First-principles data

single interstitial Ca atom in a-LaAlO3, q = +2 e, averaged over the simulation cells
functional: HSE06 on r2SCAN geometries
remark: not checked against measurements; a learned potential made the glass
overall barrier to travel 10 Å from the most stable position: 2.99 eV

isolated Ga adatom on TiN(111) with O adsorbed at full coverage on the would-be N sites of the next layer
functional: r2SCAN+rVV10
remark: an idealized termination
shortest distance to an O atom at the most stable adsorption site: 2.28 Å
zad − z_top(clean) at the lowest-energy site: 1.71 Å
Bader charge at the most stable site: 0.82 e
size of the adatom's Hirshfeld spin moment at its lowest-energy binding site: 0.00 μB

H* on Mo(100), 1.3 H/nm², most stable site
functional: rev-vdW-DF2
remark: this method missed its lab check on pure metals
E_ads(H) vs. ½ H2(g) (exothermic if < 0): -0.73 eV

antipolar orthorhombic Pbca HfO2 with a calcium cation fraction of 6.25% and a compensating oxygen-vacancy concentration of 3.12% of O sites, on a (001) polar-phase template at -2% epitaxial strain, in its own energetically favored orientation, one Hf30Ca2O62 quasirandom configuration
functional: DFT-r2SCAN
remark: not checked against measurements
relative energy with respect to the ferroelectric Pca2_1 film: -47.9 meV per formula unit

the reaction CH3CHCH2* → CH3CCH2* + H* on Al/Cu-terminated η2-CuAl(001) (axes b < c < a)
functional: harmonic transition-state theory on rev-vdW-DF2
remark: this method missed its lab check on barriers
log10 of the forward rate constant in s⁻¹ at 200 °C: 1.6
log10 of the forward rate constant in s⁻¹ at 300 °C: 3.7
log10 of the forward rate constant in s⁻¹ at 400 °C: 5.1
lg(k_rev/s⁻¹) at 300 °C, site-normalised, unit coverages: 8.2
log10 of the probability of reaction per surface impingement from the gas at 300 °C: -3.1

Si–O bond-breaking reaction of the SiO2 model cluster Si(OSiH3)3-OSiH3 with HF and HCl in water, reactants plus 3 explicit H2O, preformed etchant complex conc. 1 M, associative mechanism
functional: B3LYP-D4/C-PCM
remark: this method missed its lab check
free energy difference at 25 °C between the two points that fix the ωB97M-V barrier (upper minus lower): 78.9 kJ mol⁻¹

amorphous In-Ga-Zn oxide (In:Ga:Zn = 4:1:1), In atom (with a share of the trapped electrons; neighbours O at 2.16, 2.16, 2.21, 2.23 and 2.26 Å; nearest metal Ga at 2.93 Å; 3.87 Å from the defect) at interstitial H (charge -1; as a hydroxyl; nearest metals In at 2.4 Å, Ga at 2.5 Å, In at 2.5 Å, In at 2.6 Å and Zn at 2.7 Å)
functional: DFT-r2SCAN
remark: not checked against measurements; a learned potential made the glass; it may ionize in a larger cell; metals trap two of the electrons, and in HSE06 such forms are almost never as stable as charge +1; includes a lasting rearrangement of the glass; without the cell's charged background, about 0.2 eV higher per unit of positive charge; with the core hole its sign may differ
initial-state ΔBE(In 1s) vs. the In mean in the defect-free film: 0.06 eV
initial-state In 1s core-level binding energy shift relative to the same atom in the defect-free structure: 0.28 eV

bare Pt(111) slab, O atom (bonded to 3 Pt of the surface) of adsorbed atomic O, surface coverage 0.94 nm⁻²
functional: r2SCAN on r2SCAN+rVV10 geometries
ground-state Bader charge of O: -0.71 e
q_Bader(O) with the core hole (hole charge included): -0.60 e
adsorbate's uptake of Bader electrons in response to core ionisation (overstates the charge transfer): 0.89